{"compound": "MgInSn2", "space_group": "P4/mmm, no. 123", "method": "r2SCAN", "In 5s partial density of states at the Fermi level per eV per In atom": 0.17, "In 5p partial density of states at the Fermi level per eV per In atom": 0.29, "Sn 5s partial density of states at the Fermi level per eV per Sn atom": 0.083, "Sn 5p partial density of states at the Fermi level per eV per Sn atom": 0.46}
{"compound": "CsRb2InAs2", "space_group": "Ibam", "method": "r2SCAN+rVV10", "per-atom electron population of the occupied In(5p) states": 1.8, "per-atom electron population of the occupied As(4s) states": 1.7, "centroid of the occupied As 4s PDOS (E_VBM = 0) [eV]": -9.38, "per-atom electron population of the occupied As(4p) states": 4.3, "centroid of the occupied As 4p PDOS (E_VBM = 0) [eV]": -1.09}
{"compound": "Pd4Pt5Cu", "space_group": "P4/mmm", "method": "r2SCAN", "avg. Bader charge (Pd) [e]": 0.14, "avg. Bader charge (Pt) [e]": -0.19, "avg. Bader charge (Cu) [e]": 0.42}
{"compound": "ZrAu2Zn2", "space_group": "Cmcm, no. 63", "method": "r2SCAN", "mean Zr Bader volume [Å³]": 13.6, "mean Au Bader volume [Å³]": 21.9, "mean Zn Bader volume [Å³]": 14.1}
{"compound": "Zr2PdAl6", "space_group": "P-3m1", "method": "r2SCAN", "ε′(633 nm)": 0.89, "ε2 at 633 nm": 24}
{"compound": "Ca2EuSbBr3", "space_group": "P4/mmm", "method": "r2SCAN+rVV10", "E_f [eV atom⁻¹]": -1.93}
{"compound": "C6H6ClO2PSn", "space_group": "P-1", "method": "r2SCAN+rVV10 shifted to the HSE06 gap", "energy at which direct absorption first reaches 1 per micrometre [eV]": 4.67, "calculated energy difference ΔE (absorption onset minus band gap) [eV]": 0.12, "energy at which direct absorption first reaches 10 per micrometre [eV]": 4.97, "α at 589 nm (direct transitions only) [per μm]": 0.00, "ideal solar conversion efficiency of a 0.5 micron thick PV cell without phonon-assisted absorption [%]": 0.0}
{"compound": "C7H5O2I", "space_group": "P2_1, no. 4", "method": "r2SCAN+rVV10", "E_f [eV atom⁻¹]": -0.16}